Relaxed structures from a DFT study of interstitial H in amorphous In-Mg oxide (In:Mg = 5:1)

They can include metastable forms and reference structures, such as a clean host or a free molecule. Learned potentials proposed many of the starting structures, and made any amorphous part.

A periodic cell (HIn50Mg10O85, charge +1), relaxed in r2SCAN:
146
Lattice="12.3661 0 0 0 12.3661 0 0 0 12.3661" pbc="T T T"
In 11.599 4.066 0.157
In 6.736 11.301 0.226
O 4.307 3.025 0.503
O 11.753 6.128 0.461
In 5.023 5.252 0.591
O 11.169 12.139 0.583
O 9.64 3.479 0.817
O 2.114 1.127 0.927
In 10.996 8.033 0.997
Mg 9.418 1.21 1.103
O 8.645 11.568 1.115
In 2.33 3.28 1.263
O 3.729 8.615 1.325
In 1.698 9.405 1.316
O 6.746 4.218 1.423
O 9.008 8.362 1.694
In 5.92 2.177 1.809
O 1.561 6.98 1.788
Mg 6.958 7.957 1.794
O 6.563 9.904 1.808
O 0.32 3.678 1.947
O 3.421 4.963 2.144
O 12.101 9.671 2.095
In 4.615 10.305 2.235
O 5.583 6.625 2.282
O 7.89 1.726 2.394
O 4.803 0.402 2.524
O 2.619 10.818 2.606
In 11.507 11.667 2.562
In 3.45 7.072 2.731
In 0.228 5.652 2.762
In 8.4 10.211 2.788
O 10.462 1.65 2.948
In 2.58 0.522 2.962
In 9.383 3.573 3.02
O 11.32 7.219 3.044
O 8.598 5.507 3.267
O 2.344 2.582 3.379
In 6.55 5.219 3.439
O 0.532 0.395 3.624
In 0.015 2.451 3.679
O 5.412 3.361 3.701
O 9.894 11.293 3.763
In 9.393 7.37 3.931
O 2.063 8.408 3.892
O 7.557 8.463 3.902
Mg 12.279 8.804 3.949
O 11.245 4.296 4.083
In 8.756 0.77 4.156
In 3.382 4.23 4.182
O 7.255 11.508 4.319
O 4.816 10.135 4.407
O 1.515 5.346 4.516
Mg 2.738 10.207 4.627
In 5.277 12.274 4.614
O 4.035 6.351 4.704
H 0.446 11.345 4.797
O 8.406 2.929 4.881
O 10.511 8.909 4.9
O 3.171 12.279 4.932
O 0.689 10.432 5.038
In 6.592 9.567 5.408
O 6.704 5.193 5.596
In 2.288 7.285 5.606
O 0.764 2.557 5.747
In 6.173 3.071 5.683
Mg 9.885 10.581 5.786
In 12.315 4.886 5.88
Mg 1.932 0.878 6.038
O 9.288 6.712 6.041
O 9.563 0.245 6.063
O 6.068 1.063 6.173
O 4.162 3.966 6.203
O 0.225 7.133 6.227
In 8.811 4.623 6.285
O 2.712 9.319 6.468
In 4.981 6.101 6.585
Mg 10.827 7.972 6.571
O 5.883 8.06 6.829
O 8.223 9.709 6.78
O 10.717 4.027 7.002
In 0.945 10.262 7.225
O 0.513 0.063 7.251
In 8.427 1.306 7.335
In 11.813 2.219 7.314
O 7.546 3.172 7.393
In 7.856 7.536 7.443
O 11.149 10.022 7.366
O 3.272 1.309 7.525
In 2.743 3.364 7.608
O 3.077 6.866 7.58
O 1.097 4.797 7.675
Mg 5.293 0.574 7.979
In 4.139 9.412 8.034
O 5.636 10.833 7.956
O 8.269 5.591 8.277
In 0.834 6.912 8.274
O 10.33 1.375 8.494
O 10.992 7.141 8.53
Mg 11.23 11.901 8.499
O 5.447 5.746 8.577
O 2.583 10.845 8.737
O 7.404 0.254 8.787
O 0.962 2.39 8.778
In 7.699 10.516 8.787
In 1.925 0.478 9.018
O 0.599 8.931 8.954
In 6.777 4.246 9.108
O 8.48 8.462 9.214
O 5.717 2.239 9.322
In 10.785 9.078 9.387
O 3.222 4.104 9.534
In 9.914 5.677 9.526
O 9.859 10.976 9.54
In 3.722 6.299 9.652
In 1.024 4.113 9.936
O 3.791 8.546 9.977
O 0.226 11.953 10.012
O 1.524 6.214 10.052
O 8.4 3.295 10.325
O 11.229 4.275 10.255
In 10.325 2.267 10.375
In 1.879 9.734 10.423
In 7.266 1.408 10.539
O 3.175 1.151 10.592
In 4.378 2.89 10.776
O 7.651 10.367 10.994
O 6.029 4.433 11.146
O 8.914 6.161 11.294
In 8.186 8.187 11.315
O 9.097 0.911 11.455
O 10.257 8.991 11.531
O 11.977 2.176 11.608
In 9.71 11.155 11.64
O 3.765 6.453 11.789
In 0.54 0.341 11.947
Mg 4.634 8.411 11.884
O 0.999 8.522 11.906
O 1.446 4.306 11.984
In 8.036 4.479 12.146
In 1.527 6.484 12.144
O 1.956 11.06 12.088
In 3.659 0.042 12.234
O 6.027 0.927 12.198
O 6.449 7.715 12.237
O 4.744 10.693 12.364

A periodic cell (HIn50Mg10O85, charge +1), relaxed in HSE06:
146
Lattice="12.3661 0 0 0 12.3661 0 0 0 12.3661" pbc="T T T"
O 4.729 10.723 0.03
In 11.594 4.08 0.169
In 6.724 11.297 0.215
O 11.754 6.145 0.437
O 4.3 3.023 0.49
In 5.012 5.22 0.594
O 11.165 12.103 0.591
O 9.635 3.52 0.831
O 2.106 1.124 0.919
In 10.973 8.015 1.01
Mg 9.4 1.201 1.112
O 8.63 11.556 1.102
In 2.326 3.276 1.261
O 3.734 8.608 1.339
In 1.71 9.406 1.307
O 6.74 4.207 1.409
O 9.016 8.363 1.732
In 5.924 2.167 1.806
O 1.573 6.952 1.791
Mg 6.956 7.965 1.784
O 6.553 9.912 1.806
O 0.327 3.693 1.946
O 3.427 4.95 2.146
O 12.115 9.644 2.083
In 4.614 10.303 2.24
O 5.591 6.611 2.268
O 7.882 1.715 2.4
O 4.793 0.425 2.546
O 2.626 10.817 2.596
In 11.502 11.626 2.558
In 3.454 7.059 2.732
In 0.243 5.649 2.78
In 8.38 10.224 2.786
In 2.574 0.519 2.964
O 10.445 1.67 2.953
In 9.395 3.582 3.03
O 11.32 7.2 3.047
O 8.598 5.507 3.281
O 2.341 2.579 3.367
In 6.558 5.21 3.424
O 0.518 0.388 3.571
In 0.008 2.44 3.666
O 5.42 3.372 3.697
O 9.884 11.29 3.748
In 9.39 7.379 3.928
O 2.069 8.396 3.907
O 7.564 8.481 3.904
Mg 12.283 8.792 3.942
O 11.265 4.291 4.078
In 8.753 0.772 4.151
In 3.385 4.221 4.178
O 7.244 11.516 4.314
O 4.819 10.148 4.412
O 1.521 5.338 4.522
Mg 2.738 10.202 4.633
In 5.267 12.282 4.611
O 4.027 6.35 4.703
H 0.47 11.341 4.779
O 8.406 2.944 4.877
O 10.519 8.903 4.902
O 3.155 12.28 4.928
O 0.692 10.431 5.033
In 6.594 9.563 5.395
O 6.697 5.185 5.585
In 2.291 7.281 5.614
O 0.739 2.526 5.735
In 6.179 3.075 5.671
Mg 9.874 10.576 5.788
In 12.325 4.875 5.873
O 9.279 6.717 6.042
O 9.53 0.245 6.053
Mg 1.938 0.881 6.058
O 6.029 1.08 6.159
O 4.153 3.961 6.191
O 0.232 7.111 6.243
In 8.805 4.629 6.286
O 2.709 9.325 6.492
In 4.988 6.102 6.574
Mg 10.837 7.962 6.566
O 5.909 8.047 6.812
O 8.202 9.726 6.78
O 10.718 4.031 6.974
In 0.936 10.268 7.225
O 0.531 0.052 7.266
In 8.455 1.323 7.344
In 11.833 2.254 7.336
O 7.553 3.171 7.388
In 7.866 7.545 7.436
O 11.152 10.021 7.367
O 3.263 1.328 7.539
In 2.762 3.38 7.62
O 3.067 6.839 7.569
O 1.095 4.778 7.673
Mg 5.305 0.597 7.98
O 5.628 10.854 8.005
In 4.125 9.463 8.057
O 8.273 5.595 8.282
In 0.832 6.909 8.279
O 10.348 1.397 8.493
O 10.99 7.144 8.547
Mg 11.245 11.918 8.518
O 5.429 5.71 8.56
O 7.436 0.268 8.782
O 0.966 2.399 8.796
In 7.695 10.531 8.781
O 2.566 10.85 8.761
In 1.927 0.488 9.028
O 0.595 8.932 8.958
In 6.785 4.245 9.107
O 8.472 8.481 9.198
O 5.737 2.24 9.33
In 10.783 9.083 9.381
O 3.223 4.094 9.547
In 9.913 5.681 9.534
In 3.724 6.291 9.64
O 9.882 10.973 9.553
In 1.025 4.121 9.939
O 1.534 6.21 10.046
O 3.797 8.541 9.967
O 0.224 12.02 10.02
O 8.401 3.287 10.333
O 11.226 4.276 10.25
In 10.326 2.27 10.384
In 1.891 9.714 10.421
In 7.281 1.404 10.542
O 3.214 1.138 10.579
In 4.393 2.881 10.771
O 7.649 10.386 10.98
O 6.035 4.43 11.141
O 8.89 6.161 11.277
In 8.182 8.193 11.281
O 9.109 0.912 11.455
O 10.241 8.982 11.534
In 9.697 11.152 11.642
O 11.937 2.18 11.652
O 3.779 6.433 11.778
Mg 4.628 8.37 11.892
O 1.069 8.506 11.905
In 0.509 0.349 11.959
O 1.436 4.304 11.983
In 8.032 4.477 12.141
In 1.532 6.472 12.147
O 1.924 11.059 12.071
In 3.613 0.026 12.222
O 6.068 0.933 12.202
O 6.465 7.759 12.226

A periodic cell (In50Mg10O85), relaxed in r2SCAN:
145
Lattice="12.3661 0 0 0 12.3661 0 0 0 12.3661" pbc="T T T"
In 11.598 4.083 0.107
In 6.737 11.285 0.217
O 11.747 6.141 0.436
O 4.313 3.027 0.453
In 5.026 5.246 0.556
O 11.193 12.112 0.605
O 9.642 3.498 0.788
O 2.13 1.127 0.893
In 11.001 8.044 1
Mg 9.443 1.189 1.108
O 8.643 11.554 1.109
In 2.332 3.292 1.21
O 3.742 8.617 1.31
In 1.709 9.393 1.296
O 6.745 4.211 1.411
O 1.573 6.975 1.742
O 9.005 8.37 1.695
In 5.915 2.17 1.788
Mg 6.958 7.957 1.782
O 6.551 9.9 1.805
O 0.319 3.734 1.89
O 3.437 4.966 2.105
O 12.122 9.66 2.093
In 4.609 10.315 2.242
O 5.585 6.626 2.26
O 7.886 1.723 2.361
O 4.816 0.407 2.545
O 2.615 10.836 2.576
In 11.545 11.621 2.603
In 0.22 5.69 2.74
In 3.454 7.066 2.7
In 8.379 10.222 2.799
In 2.627 0.564 2.923
O 10.43 1.683 2.932
In 9.345 3.59 2.982
O 11.33 7.262 3.038
O 8.573 5.533 3.228
O 2.338 2.621 3.294
In 6.531 5.217 3.427
O 0.543 0.487 3.492
In 12.339 2.515 3.581
O 5.41 3.35 3.678
O 9.879 11.312 3.752
In 9.393 7.381 3.91
O 2.055 8.402 3.857
O 7.547 8.476 3.903
O 11.205 4.357 4.029
Mg 12.306 8.893 4.006
In 8.721 0.78 4.142
In 3.375 4.217 4.148
O 7.211 11.525 4.308
O 4.784 10.153 4.418
O 1.5 5.323 4.487
Mg 2.674 10.211 4.619
O 4.028 6.331 4.672
In 5.186 12.281 4.672
O 8.376 2.946 4.845
O 10.501 8.916 4.893
O 3.061 12.31 4.925
O 0.691 10.546 5.086
Mg 1.103 0.209 5.42
In 6.576 9.588 5.406
O 0.594 2.418 5.626
O 6.687 5.183 5.581
In 2.277 7.265 5.571
In 6.156 3.057 5.669
In 12.293 4.83 5.843
Mg 9.905 10.588 5.782
O 9.554 0.261 6.042
O 9.268 6.706 6.016
O 6.096 1.049 6.177
O 4.151 3.94 6.165
O 0.209 7.103 6.199
In 8.796 4.614 6.265
O 2.744 9.247 6.439
In 4.955 6.078 6.569
Mg 10.809 7.952 6.555
O 5.872 8.044 6.798
O 8.211 9.713 6.77
O 10.691 4.005 6.995
In 0.905 10.166 7.16
O 0.389 0.018 7.273
In 8.415 1.291 7.338
In 11.785 2.16 7.285
O 7.537 3.16 7.378
In 7.837 7.528 7.419
O 11.093 9.956 7.38
In 2.74 3.198 7.521
O 3.057 6.802 7.548
O 1.109 4.718 7.604
O 3.472 1.275 7.708
Mg 5.335 0.56 8.008
In 4.134 9.396 8.014
O 5.648 10.806 7.962
In 0.825 6.854 8.227
O 8.256 5.58 8.253
O 10.309 1.342 8.504
O 10.982 7.094 8.508
Mg 11.238 11.864 8.536
O 5.457 5.749 8.557
O 0.957 2.335 8.723
O 2.548 10.781 8.675
O 7.408 0.24 8.802
In 7.705 10.5 8.786
In 1.953 0.427 8.889
O 0.583 8.874 8.923
In 6.771 4.237 9.099
O 8.474 8.444 9.196
O 5.767 2.241 9.358
In 10.773 9.033 9.374
O 3.227 4.072 9.455
In 9.908 5.626 9.491
In 3.712 6.272 9.614
O 9.864 10.948 9.563
In 1.053 4.07 9.866
O 1.515 6.179 10.009
O 3.782 8.527 9.951
O 0.275 11.894 10.008
O 11.252 4.252 10.22
O 8.424 3.297 10.31
In 10.332 2.253 10.367
In 1.83 9.743 10.386
O 3.098 1.135 10.593
In 7.29 1.407 10.56
In 4.335 2.852 10.725
O 7.656 10.345 10.992
O 6.042 4.446 11.131
O 8.923 6.15 11.261
In 8.187 8.168 11.297
O 9.113 0.898 11.463
O 10.256 8.968 11.527
O 11.966 2.155 11.616
In 9.728 11.134 11.657
O 3.756 6.443 11.755
In 0.557 0.327 11.926
O 1.446 4.293 11.924
Mg 4.625 8.404 11.855
O 0.988 8.515 11.881
In 8.031 4.481 12.127
In 1.516 6.477 12.098
O 1.96 11.028 12.082
In 3.649 0.013 12.192
O 6.031 0.909 12.199
O 6.447 7.71 12.222
O 4.75 10.682 12.347

A periodic cell (HIn50Mg10O85, charge -1), relaxed in r2SCAN:
146
Lattice="12.3661 0 0 0 12.3661 0 0 0 12.3661" pbc="T T T"
In 11.638 4.046 0.095
In 6.758 11.286 0.248
O 4.324 3.066 0.367
O 11.765 6.124 0.43
In 5.049 5.282 0.5
O 11.258 12.075 0.674
O 9.671 3.48 0.794
O 2.099 1.164 0.888
Mg 9.479 1.197 1.115
In 10.991 8.001 1.062
In 2.358 3.287 1.162
O 8.659 11.565 1.189
O 3.773 8.657 1.315
In 1.71 9.391 1.304
O 6.722 4.187 1.359
O 8.929 8.398 1.491
In 5.908 2.139 1.722
O 1.577 6.971 1.708
Mg 6.931 7.937 1.809
O 6.548 9.885 1.819
O 0.373 3.724 1.873
O 4.663 0.33 2.039
O 3.424 4.977 2.068
O 12.105 9.622 2.125
O 7.876 1.718 2.323
O 5.587 6.59 2.275
In 4.63 10.361 2.301
O 2.598 10.814 2.604
In 0.244 5.674 2.724
In 3.467 7.088 2.662
In 11.568 11.602 2.69
In 8.362 10.198 2.84
In 2.681 0.553 2.913
O 10.45 1.639 2.939
In 9.397 3.575 2.974
O 8.57 5.536 3.118
O 11.302 7.226 3.063
O 2.38 2.612 3.281
In 6.556 5.149 3.385
O 0.597 0.484 3.498
In 0.058 2.507 3.618
O 5.39 3.328 3.634
O 2.004 8.368 3.819
O 9.869 11.275 3.796
O 7.622 8.437 3.925
O 11.242 4.253 3.966
In 8.681 0.77 4.104
In 3.352 4.241 4.11
In 9.417 7.242 4.051
Mg 12.241 8.85 4.072
O 7.152 11.531 4.322
O 4.804 9.992 4.418
O 1.401 5.327 4.546
O 3.987 6.329 4.629
Mg 2.626 10.144 4.57
O 8.311 2.982 4.767
O 3.091 12.242 4.908
O 10.398 8.877 4.986
O 0.618 10.546 5.044
In 5.133 11.953 5.269
Mg 1.156 0.187 5.43
In 2.23 7.226 5.529
In 6.702 9.51 5.531
In 6.152 3.06 5.621
O 6.686 5.196 5.573
O 0.78 2.27 5.676
O 10.063 6.135 5.786
Mg 9.927 10.649 5.824
In 11.985 5.047 5.852
O 9.679 0.433 5.979
O 4.121 3.955 6.128
O 0.223 7.328 6.241
O 6.184 1.112 6.256
In 8.837 4.493 6.299
O 2.636 9.206 6.399
In 4.913 6.066 6.508
H 8.333 7.648 6.463
Mg 10.673 7.902 6.66
O 5.664 8.174 6.898
O 8.189 10.256 6.85
O 10.688 3.749 6.963
In 0.847 10.112 7.122
In 11.727 1.99 7.178
O 5.26 11.089 7.239
In 8.314 1.128 7.303
In 2.525 3.191 7.305
O 0.404 12.311 7.285
O 7.559 3.094 7.365
O 0.971 4.785 7.538
O 3.083 6.721 7.508
O 11.072 9.945 7.462
O 3.43 1.353 7.655
In 7.383 7.285 7.911
In 4.106 9.465 7.871
Mg 5.268 0.661 8.034
In 0.875 6.885 8.201
O 8.39 5.438 8.29
O 10.275 1.204 8.525
O 5.684 5.899 8.506
O 11.017 7.101 8.579
Mg 11.323 11.83 8.621
O 0.908 2.332 8.679
O 2.591 10.812 8.658
O 7.323 0.1 8.848
In 1.989 0.456 8.897
In 8.08 10.484 8.918
O 0.68 8.891 8.953
In 6.832 4.155 9.086
O 5.806 2.224 9.348
O 3.264 4.115 9.309
O 8.385 8.389 9.351
In 10.979 8.997 9.51
In 9.963 5.651 9.591
In 3.77 6.309 9.569
O 10.037 10.889 9.71
In 1.071 4.096 9.779
O 3.886 8.553 9.848
O 1.553 6.191 9.975
O 0.368 11.897 10.046
O 11.28 4.225 10.232
In 10.376 2.204 10.328
O 8.448 3.236 10.342
In 1.967 9.802 10.394
O 3.216 1.074 10.586
In 7.344 1.352 10.555
In 4.307 2.876 10.634
O 6.058 4.478 11.058
O 7.794 10.35 11.089
O 8.942 6.135 11.327
O 9.174 0.847 11.471
In 8.261 8.18 11.51
O 11.953 2.109 11.637
O 10.381 8.932 11.573
O 3.776 6.476 11.705
O 1.104 8.531 11.835
Mg 4.674 8.499 11.839
In 9.805 11.1 11.799
O 1.466 4.281 11.855
In 0.605 0.315 11.973
In 8.049 4.44 12.127
In 1.54 6.475 12.062
O 2.04 11.043 12.132
O 6.115 0.914 12.168
O 6.429 7.662 12.24
O 4.826 10.629 12.184
In 3.75 0.039 12.298

A periodic cell (HIn50Mg10O85, charge -1), relaxed in HSE06:
146
Lattice="12.3661 0 0 0 12.3661 0 0 0 12.3661" pbc="T T T"
In 11.622 4.059 0.113
In 6.741 11.272 0.229
O 4.315 3.067 0.368
O 11.762 6.139 0.407
In 5.032 5.254 0.507
O 11.258 12.043 0.656
O 9.655 3.51 0.817
O 2.085 1.164 0.873
Mg 9.435 1.194 1.125
In 10.965 7.99 1.058
In 2.347 3.282 1.17
O 8.64 11.561 1.168
O 3.77 8.655 1.339
In 1.717 9.398 1.291
O 6.714 4.18 1.351
O 8.918 8.418 1.45
In 5.9 2.13 1.719
O 1.575 6.943 1.716
Mg 6.923 7.945 1.786
O 6.53 9.897 1.818
O 0.367 3.734 1.879
O 4.637 0.335 2.012
O 3.424 4.965 2.076
O 12.114 9.604 2.106
O 7.846 1.699 2.349
O 5.586 6.585 2.258
In 4.623 10.361 2.317
O 2.6 10.811 2.594
In 0.241 5.673 2.742
In 3.458 7.076 2.664
In 11.557 11.575 2.662
In 8.348 10.201 2.817
In 2.668 0.55 2.908
O 10.418 1.644 2.936
In 9.394 3.58 2.996
O 11.281 7.218 3.049
O 8.56 5.531 3.146
O 2.379 2.606 3.27
O 0.58 0.466 3.447
In 6.549 5.152 3.371
In 0.021 2.488 3.598
O 5.391 3.338 3.631
O 1.999 8.357 3.832
O 9.866 11.254 3.766
O 7.646 8.441 3.904
O 11.242 4.258 3.96
In 8.666 0.746 4.105
In 3.342 4.229 4.114
In 9.421 7.229 4.077
Mg 12.241 8.852 4.058
O 7.144 11.502 4.332
O 4.803 9.999 4.428
O 1.397 5.324 4.549
O 3.971 6.325 4.628
Mg 2.613 10.143 4.572
O 8.326 2.985 4.786
O 3.087 12.241 4.895
O 10.414 8.858 4.998
O 0.621 10.541 5.05
In 5.123 11.947 5.297
Mg 1.123 0.185 5.404
In 2.23 7.226 5.537
In 6.706 9.485 5.502
O 0.692 2.221 5.615
In 6.17 3.07 5.602
O 6.671 5.191 5.557
O 10.074 6.132 5.8
Mg 9.895 10.62 5.826
In 11.999 5.035 5.851
O 9.59 0.361 5.976
O 4.127 3.965 6.122
O 6.17 1.133 6.239
In 8.851 4.501 6.313
O 0.239 7.285 6.268
H 8.251 7.549 6.4
O 2.63 9.204 6.416
In 4.921 6.076 6.495
Mg 10.711 7.896 6.668
O 5.651 8.185 6.89
O 8.179 10.159 6.855
O 10.706 3.756 6.954
In 0.856 10.134 7.129
In 11.8 2.044 7.224
In 8.332 1.173 7.307
O 5.242 11.122 7.264
O 0.432 12.318 7.291
O 7.562 3.113 7.367
In 2.624 3.256 7.409
O 3.089 6.697 7.507
O 11.092 9.942 7.464
O 0.992 4.766 7.55
O 3.446 1.384 7.685
In 7.376 7.287 7.905
In 4.112 9.485 7.863
Mg 5.282 0.69 8.028
In 0.888 6.879 8.215
O 8.402 5.444 8.31
O 10.308 1.248 8.511
O 5.688 5.896 8.493
O 11.024 7.12 8.607
Mg 11.332 11.862 8.616
O 0.963 2.357 8.7
O 2.592 10.814 8.675
O 7.368 0.114 8.834
In 2.011 0.459 8.903
In 8.097 10.488 8.902
O 0.698 8.895 8.957
In 6.847 4.166 9.098
O 8.333 8.396 9.344
O 5.831 2.233 9.356
O 3.288 4.124 9.358
In 11.014 9.021 9.509
In 9.966 5.676 9.611
In 3.788 6.319 9.571
O 10.048 10.895 9.696
In 1.064 4.111 9.806
O 3.897 8.555 9.836
O 1.57 6.188 9.98
O 0.361 11.983 10.036
O 11.274 4.236 10.235
In 10.373 2.213 10.335
O 8.447 3.229 10.36
In 2.016 9.771 10.39
O 3.263 1.061 10.586
In 7.357 1.343 10.553
In 4.338 2.857 10.649
O 6.066 4.479 11.062
O 7.801 10.374 11.071
O 8.927 6.14 11.329
O 9.183 0.853 11.468
In 8.261 8.194 11.492
O 10.387 8.94 11.555
O 11.923 2.127 11.663
O 3.79 6.466 11.704
O 1.177 8.516 11.832
In 9.791 11.107 11.784
O 1.455 4.285 11.87
Mg 4.673 8.493 11.857
In 0.583 0.329 11.97
In 8.043 4.444 12.13
In 1.548 6.466 12.073
O 2.015 11.043 12.106
O 6.147 0.911 12.168
O 6.438 7.705 12.226
O 4.81 10.627 12.182
In 3.721 0.019 12.3

A periodic cell (In50Mg10O85), relaxed in r2SCAN:
145
Lattice="12.3661 0 0 0 12.3661 0 0 0 12.3661" pbc="T T T"
In 11.622 4.091 0.079
In 6.764 11.303 0.217
O 4.315 3.09 0.356
O 11.763 6.165 0.396
In 5.028 5.29 0.485
O 11.252 12.146 0.646
O 9.664 3.485 0.777
O 2.091 1.197 0.872
In 11.023 8.045 1.034
Mg 9.47 1.221 1.106
In 2.34 3.314 1.149
O 8.664 11.588 1.154
O 6.721 4.209 1.338
O 3.771 8.689 1.29
In 1.715 9.438 1.268
O 8.941 8.409 1.467
In 5.907 2.165 1.704
O 1.564 7.028 1.685
Mg 6.915 7.966 1.787
O 6.556 9.918 1.811
O 0.343 3.756 1.867
O 4.662 0.364 2.031
O 3.398 5.012 2.046
O 12.11 9.672 2.091
O 5.573 6.617 2.236
O 7.867 1.723 2.339
In 4.625 10.396 2.261
In 3.458 7.124 2.639
O 2.595 10.85 2.581
In 0.257 5.707 2.705
In 11.569 11.652 2.659
In 8.386 10.2 2.799
In 2.671 0.586 2.897
O 10.442 1.668 2.958
In 9.383 3.578 2.976
O 11.318 7.259 3.032
O 8.571 5.529 3.126
O 2.366 2.646 3.267
In 6.544 5.19 3.354
O 0.59 0.527 3.486
In 0.046 2.556 3.622
O 5.385 3.366 3.61
O 2.001 8.396 3.807
O 9.867 11.297 3.759
O 7.625 8.423 3.893
O 11.219 4.315 3.985
In 9.435 7.269 3.991
Mg 12.258 8.896 4.029
In 8.667 0.76 4.112
In 3.341 4.271 4.088
O 4.779 10.013 4.381
O 7.159 11.479 4.367
O 1.399 5.358 4.528
Mg 2.627 10.176 4.543
O 3.991 6.35 4.604
O 8.324 2.962 4.798
O 10.422 8.906 4.934
O 3.092 12.275 4.894
O 0.637 10.58 5.027
In 5.127 11.985 5.237
Mg 1.149 0.233 5.415
In 6.655 9.524 5.447
O 6.69 5.227 5.543
In 2.234 7.25 5.507
In 6.153 3.078 5.582
O 0.771 2.309 5.662
In 11.96 5.136 5.84
O 9.915 6.295 5.835
Mg 9.887 10.609 5.798
O 9.514 0.269 6.016
O 4.134 3.975 6.109
O 6.183 1.139 6.233
O 0.21 7.312 6.214
In 8.797 4.573 6.254
O 2.656 9.231 6.381
In 4.904 6.047 6.485
Mg 10.71 7.998 6.644
O 5.751 8.095 6.821
O 8.224 9.708 6.891
O 10.657 3.856 6.955
In 0.872 10.174 7.098
In 11.796 2.144 7.221
O 5.344 11.039 7.18
In 8.339 1.257 7.31
In 2.571 3.236 7.33
O 0.436 12.361 7.276
O 7.544 3.18 7.359
O 11.09 9.98 7.429
O 0.96 4.794 7.529
O 3.085 6.742 7.48
O 3.457 1.376 7.642
In 4.111 9.486 7.853
Mg 5.293 0.673 8.004
In 7.245 7.384 8.072
O 8.334 5.601 8.219
In 0.88 6.905 8.182
O 10.306 1.296 8.475
O 5.641 5.921 8.518
O 11.036 7.162 8.567
O 2.643 10.854 8.646
Mg 11.327 11.892 8.564
O 0.953 2.371 8.697
O 7.359 0.103 8.789
In 2.008 0.484 8.88
O 0.72 8.93 8.906
In 8.11 10.487 8.874
In 6.822 4.199 9.079
O 5.821 2.231 9.323
O 3.27 4.141 9.308
O 8.421 8.39 9.376
In 9.942 5.715 9.537
In 11.037 9.055 9.503
In 3.751 6.335 9.564
O 10.047 10.934 9.66
In 1.067 4.134 9.793
O 3.932 8.571 9.805
O 1.557 6.226 9.96
O 0.375 11.903 10.017
O 11.262 4.285 10.196
In 10.372 2.265 10.31
O 8.442 3.28 10.294
In 1.969 9.861 10.371
In 7.349 1.362 10.523
O 3.215 1.105 10.577
In 4.324 2.891 10.622
O 6.05 4.492 11.043
O 7.81 10.385 11.05
O 8.932 6.154 11.292
O 9.18 0.893 11.437
In 8.296 8.213 11.536
O 11.985 2.171 11.574
O 10.402 8.99 11.553
O 3.777 6.514 11.694
Mg 4.681 8.524 11.819
O 1.106 8.575 11.795
In 9.815 11.152 11.758
In 0.607 0.361 11.938
O 1.457 4.331 11.858
In 1.54 6.519 12.047
O 6.126 0.94 12.148
In 8.049 4.463 12.108
O 2.042 11.087 12.112
O 6.443 7.713 12.213
O 4.825 10.661 12.177
In 3.752 0.078 12.29
